DFT results

At the PET-MAD-S 1.6+D3(BJ) (machine-learned potential) level, HgMgSeTe in R3m shows a volume of 31 Å³ per atom.